Computed values

[r2SCAN] trigonal NiBiIO₆ [P-31c], at 300 K: lattice thermal conductivity along the a axis = 5.0 W m⁻¹ K⁻¹, lattice thermal conductivity along [010] = 5.0 W m⁻¹ K⁻¹, c-axis phonon thermal conductivity k_ph = 4.3 W m⁻¹ K⁻¹
[r²SCAN + SOC] Hg3AsS4Cl [P63mc]: intrinsic carrier density at 900 K = 3.1e+15 cm⁻³